Computed values

* ZrTi3Si4 (space group Cm), +2% uniaxial strain along [100]: PBEsol volume per atom 15 A^3/atom
* Tl₄InP₃S₃ (space group Pmm2): PBEsol+D3(BJ) (remark: doubtful: it includes the strain energy of another functional's geometry) mixing enthalpy with respect to Pmm2 In₅P₃S₃ and Pmm2 Tl₅P₃S₃ 9.226 meV atom⁻¹
* KMg4Bi3 (space group R-3m): r²SCAN+D3(BJ) electron effective mass m* 0.08 m₀
* NaLi₂BiBr₆ (space group R3̄): HSE06 calculated direct band gap 4.357 eV, hole eff. mass (directional harmonic avg.) 2.400 m₀
* Ca₂MgSe₃ (space group Immm): WC hole eff. mass (directional harmonic avg.) 0.407 m₀, median photon energy hν for optical transitions 5.390 eV
* zinc molybdate (space group I4₁/a), at a pressure of 12 GPa: PBEsol wavenumber of the lowest-lying optical phonon at the Brillouin zone centre (negative if imaginary) -56.47 cm⁻¹
* strontium orthogermanate (space group P2₁/m): r2SCAN wavenumber of the lowest-lying optical phonon at the Brillouin zone centre (negative if imaginary) -33.22 cm⁻¹, average high-frequency dielectric constant 3.076, mean long-wavelength refractive index 1.754
* InGeTe (space group R-3m): r²SCAN0+SOC calculated direct band gap 0.398 eV
* Hg₄S₃Te (space group Pmn2₁): HSE06 (remark: doubtful: the gap is so narrow that the bands may be inverted) hole eff. mass (directional harmonic avg.) 0.086 m₀
* ScAuO₂ (space group R3̄m), (0001) in-plane biaxial strain of +3%: r2SCAN ΔE vs. the undeformed cell 15.68 meV atom⁻¹, half-trace of the in-plane stress tensor (compression negative) 5.987 GPa
* NaPtPS₂O₂ (space group Ima2): r2SCAN (remark: doubtful) electron effective mass m* 1.72 m₀
* MoPt₄ (space group I4/m), biaxially strained by +1% in the (001) plane, cell otherwise fixed: SCAN calculated VBM–CBM gap 0.0 eV
* Sn₃S₅Se (space group R3): rVV10 (remark: without LO-TO splitting) highest-frequency Γ mode without LO–TO splitting 304 cm⁻¹
* ZrNbSn₂Sb₂ (space group P4mm), at the lattice parameters of ZrNbGe₂Sb₂: PBEsol (remark: without LO-TO splitting) highest-frequency Γ mode without LO–TO splitting 285 cm⁻¹
* epsilon-Ag3Sn (space group Pmmn), -0.75% uniaxial strain along [010]: r2SCAN crystallographic density Dx 9.775 g/cm^3, mean nearest-neighbour (NN) spacing 2.956 angstrom, minimum distance from Ag to its nearest neighbors 2.951 angstrom, longest Ag–X distance (X = first-shell neighbor) 3.052 angstrom, mean ε_trans 0.263 % [observed: unstrained Ag3Sn (Pmmn): density 9.83 g/cm³ (aged filings)]
* Ge₅S₂Se₃ (space group I4/mmm): r²SCAN+rVV10+SOC volume per atom 21 A^3/atom
* MoPAs (space group Cmc2₁), (001) in-plane biaxial strain of -0.75%: MACE-MPA-0 (machine-learned potential) wavenumber of the lowest-lying optical phonon at the Brillouin zone centre (negative if imaginary) 127.8 cm⁻¹
* Al3Tl2P3S3 (space group Pm): PBEsol (remark: doubtful) static relative permittivity 14
* Ga₂AlP₂As (space group I4̄m2): PBEsol hole eff. mass (directional harmonic avg.) 0.216 m₀, GH 47.14 GPa, Hill Young's modulus EH 118.3 GPa, elastic tensor component C11 153.0 GPa, elastic tensor component C12 30.83 GPa
* MgIrGa (space group I4mm), -1% biaxial strain in the (001) plane: PBEsol wavenumber of the lowest-lying optical phonon at the Brillouin zone centre (negative if imaginary) 173.5 cm⁻¹
* AgGaSiSe4 (space group I-4), on the lattice of AgInSiSe4: r2SCAN mean nearest-neighbour (NN) spacing 2.381 angstrom, average nearest-neighbor distance at the 4-coordinate Ga site 2.454 angstrom
* Cd₄Zn₃S₅Te₂ (space group R3m): HSE06 calculated direct band gap 0.511 eV
* Nb2Zn (space group P4/nmm): PET-OMAD-S (machine-learned potential) (remark: without LO-TO splitting) highest-frequency Γ mode without LO–TO splitting 204 cm⁻¹
* Mg2PtAg (space group Cmmm): HSE06 calculated VBM–CBM gap 0.0 eV